Computed values

Crystal & Space group & System & Method & Result \\
\hline
Ag1 Ga1 Sc1 & P31m, trigonal & Cu_{Ag} defect (next to 3 Ga and 6 Sc), 1 out of 9 & MACE-MPA-0 (machine-learned potential) & substitution energy -0.11 eV \\
Fe6AlSn & P4/mmm & - & r2SCAN meta-GGA & near-Fermi-level density of states (DOS, window half-width ≈ 0.4 eV) 0.743 states/eV per atom; spin polarization P close to the Fermi level -52.54 %; maximum atom-resolved spin moment 2.694 Bohr magnetons \\